Q: What does r2SCAN+D3 give for α-cobalt(II) iodide (P-3m1, trigonal) (remark: D3 may have made this false)?
A: The spin moment per Co atom is 2.50 μB.

Experimentally, NaBO2 (R-3c) has a formation enthalpy of -977 kJ/mol, or -2.531 eV/atom (298 K).
Q: What does B3LYP give for sodium metaborate (R-3c, rhombohedral)?
A: The E_f is -2.5 eV atom⁻¹.